Calculated properties

Task: estimate the HSE06 result for CdCo2P2 [I4/mmm] (-0.75% biaxial strain in the (100) plane).
Answer: volume 13 Å³/atom

Task: estimate the r2SCAN result for AgCNS [R3m].
Answer: lowest optical phonon at the zone centre (negative if imaginary) 51.41 cm⁻¹, mean electronic relative permittivity 3.359, long-wavelength refractive index (mean over directions) 1.833 and birefringence (extraordinary less ordinary index) 0.274

Q: What does MACE-MPA-0+D3(BJ) (machine-learned potential) give for ordered YBr2I0.5Cl0.5 [Cm]?
A: The lowest optical phonon at the zone centre (negative if imaginary) is 40.14 cm⁻¹.

Q: What does PBEsol give for C38-type MnAlGe (+2% axial strain along [001] at fixed cross-section) (remark: without LO-TO splitting)?
A: The highest zone-center phonon frequency is 316 cm-1.

Q: What does r2SCAN give for LiAgO2 [C2/m]?
A: The volume is 11 Å³/atom.

Task: estimate the HSE06 result for Cs2GeF2Cl4 [I4/mmm] (2 GPa).
Answer: calculated smallest direct gap 4.266 eV

Q: What does HISS give for Ti5Ga [Cmmm] (uniaxial [001] strain of +1%)?
A: The density of states within about 0.2 eV of the Fermi level is 0.858 states/eV per atom.

Task: estimate the HSE03 result for Sn2Ge4SiC [Fmm2] (uniaxial [001] strain of +2.4%) (remark: without LO-TO splitting).
Answer: highest zone-center phonon frequency 560 cm-1

Q: What does PBEsol give for MgSe [R3m] (uniaxial [1-100] strain of +1.6%)?
A: The volume is 26 Å³/atom.

Q: What does RS-DDH give for Ba2CaPbSe4 [P2/m] (on the lattice of Ba2CaPbTe4)?
A: The calculated band gap is 3.0 eV.

Task: estimate the r2SCAN result for PtCd3 [P4/mmm] (lattice fixed to that of PtAu3) (remark: doubtful).
Answer: mean Fermi velocity 9.046 10⁵ m/s

Task: estimate the r2SCAN result for MgScCu4 [F-43m] (uniaxial [111] strain of +1%).
Answer: density of states within about 0.2 eV of the Fermi level 0.490 states/eV per atom, energy relative to the unstrained cell 0.822 meV/atom and uniaxial stress, positive in tension 1.783 GPa